First-principles data

## ZnTiGa2 in P4/mmm
HSE03 results
N(E) within ~0.2 eV of EF: 0.228 states/eV per atom
average band velocity magnitude at EF: 8.381 10⁵ m/s

## Hf2TiSnSe8 in C2/m
HSE06+D3(BJ) results
ΔHf: -1.16 eV atom⁻¹

## Ca2SnO4 in Pbam, at 6 GPa
r2SCAN results
maximum first-shell Ca–neighbour separation r_max: 2.729 Å
ΔV/V0: -4.078 %

## Mg3Sc2Rh in P4/mmm
PBEsol results
bulk modulus B: 56 GPa

## SnZrCl6 in R-3, -0.8% uniaxial strain along [0001]
HSE06 results
lowest optical-branch frequency at the BZ center (negative for an imaginary mode): 33.66 cm-1

## KCuTe in P6_3/mmc
PBEsol0 results
calculated band gap: 2.07 eV

## MgZn3S2Se2 in Cmm2
HSE06 results
calculated band gap: 2.94 eV

## Pb3Ge7 in R3m, using the Sn3Ge7 cell parameters
LDA results
N(E) within ~0.2 eV of EF: 0.153 states/eV per atom

## KNa2Au3Sb2 in R-3m
SG4 results
bulk modulus B: 30 GPa

## CuGa3P2S2 in P-4m2
HSE06 results
calculated band gap: 1.85 eV

## Ga3AlSb2As2 in Pmm2
evGW@r2SCAN results
calculated band gap: 0.98 eV

## SnSeS4 in P2/m
LDA results
calculated Eg^dir: 1.525 eV